First-principles data

Calculations on K6CdO4 (space group P63mc, no. 186) with DFT-r2SCAN yield a 298 K rms displacement ⟨u_c²⟩^(1/2) of potassium atoms of 0.137 Å, a root-mean-square displacement of potassium perpendicular to the c axis at 298 K of 0.135 Å, a 298 K rms displacement ⟨u_c²⟩^(1/2) of cadmium atoms of 0.102 Å, a root-mean-square displacement of cadmium perpendicular to the c axis at 298 K of 0.101 Å, a 298 K rms displacement ⟨u_c²⟩^(1/2) of oxygen atoms of 0.121 Å and a root-mean-square displacement of oxygen perpendicular to the c axis at 298 K of 0.127 Å.
With r2SCAN+U, we obtain for AgMo3O6(PO4)2 (space group P21/m, no. 11) a P a-axis RMS displacement at 298 K of 0.084 Å, a root mean square displacement (RMSD) of P along the crystallographic b axis at 298 K of 0.076 Å, a 298 K rms displacement ⟨u_c²⟩^(1/2) of phosphorus atoms of 0.073 Å, an O a-axis RMS displacement at 298 K of 0.114 Å, a root mean square displacement (RMSD) of O along the crystallographic b axis at 298 K of 0.123 Å and a 298 K rms displacement ⟨u_c²⟩^(1/2) of oxygen atoms of 0.109 Å.
Calculations on TbNiGa2 (space group Cmcm, no. 63) with DFT-r2SCAN yield a Tb a-axis RMS displacement at 298 K of 0.083 Å, a root mean square displacement (RMSD) of Tb along the crystallographic b axis at 298 K of 0.078 Å, a 298 K rms displacement ⟨u_c²⟩^(1/2) of terbium atoms of 0.079 Å, a Ni a-axis RMS displacement at 298 K of 0.074 Å, a root mean square displacement (RMSD) of Ni along the crystallographic b axis at 298 K of 0.084 Å and a 298 K rms displacement ⟨u_c²⟩^(1/2) of nickel atoms of 0.084 Å.
With DFT-r2SCAN, we obtain for α-copper niobate a Cu a-axis RMS displacement at 298 K of 0.073 Å, a root mean square displacement (RMSD) of Cu along the crystallographic b axis at 298 K of 0.081 Å, a 298 K rms displacement ⟨u_c²⟩^(1/2) of copper atoms of 0.091 Å, a Nb a-axis RMS displacement at 298 K of 0.061 Å, a root mean square displacement (RMSD) of Nb along the crystallographic b axis at 298 K of 0.065 Å and a 298 K rms displacement ⟨u_c²⟩^(1/2) of niobium atoms of 0.066 Å.
Calculations on TaVC2 (space group R-3m, no. 166) with DFT-r2SCAN yield a 298 K rms displacement ⟨u_c²⟩^(1/2) of tantalum atoms of 0.055 Å, a root-mean-square displacement of tantalum perpendicular to the c axis at 298 K of 0.047 Å, a 298 K rms displacement ⟨u_c²⟩^(1/2) of vanadium atoms of 0.054 Å, a root-mean-square displacement of vanadium perpendicular to the c axis at 298 K of 0.064 Å, a 298 K rms displacement ⟨u_c²⟩^(1/2) of carbon atoms of 0.056 Å and a root-mean-square displacement of carbon perpendicular to the c axis at 298 K of 0.056 Å.
Calculations on UCoGa5 (space group P4/mmm, no. 123) with DFT-r2SCAN yield a 298 K rms displacement ⟨u_c²⟩^(1/2) of uranium atoms of 0.061 Å, a root-mean-square displacement of uranium perpendicular to the c axis at 298 K of 0.059 Å, a 298 K rms displacement ⟨u_c²⟩^(1/2) of cobalt atoms of 0.075 Å, a root-mean-square displacement of cobalt perpendicular to the c axis at 298 K of 0.066 Å, a 298 K rms displacement ⟨u_c²⟩^(1/2) of gallium atoms of 0.083 Å and a root-mean-square displacement of gallium perpendicular to the c axis at 298 K of 0.087 Å.
With DFT-r2SCAN, we obtain for NiSiTe (space group Pca21, no. 29) a Ni a-axis RMS displacement at 298 K of 0.068 Å, a root mean square displacement (RMSD) of Ni along the crystallographic b axis at 298 K of 0.070 Å, a 298 K rms displacement ⟨u_c²⟩^(1/2) of nickel atoms of 0.067 Å, a Si a-axis RMS displacement at 298 K of 0.079 Å, a root mean square displacement (RMSD) of Si along the crystallographic b axis at 298 K of 0.078 Å and a 298 K rms displacement ⟨u_c²⟩^(1/2) of silicon atoms of 0.082 Å.
Calculations on Li2SiO3 (space group Cmc21) with DFT-r2SCAN yield an O a-axis RMS displacement at 298 K of 0.087 Å, a root mean square displacement (RMSD) of O along the crystallographic b axis at 298 K of 0.082 Å and a 298 K rms displacement ⟨u_c²⟩^(1/2) of oxygen atoms of 0.084 Å.